formula; symmetry; theory; 589 nm refractive index with excitonic contributions included
LaH3; P63/mmc; HSE06+BSE; 2.950